Q: What does DFT-r2SCAN give for Ba1 Ca3 Sb4 Sn2 [C2, No. 5]?
A: The shortest Ca–X distance (X in the first shell) is 3.300 Å and the largest Ca–ligand distance in the first coordination shell is 3.508 Å.

Task: estimate the DFT-r2SCAN result for Ca2 In1 Pt2 [C2/c, No. 15].
Answer: shortest Ca–X distance (X in the first shell) 3.024 Å and largest Ca–ligand distance in the first coordination shell 3.774 Å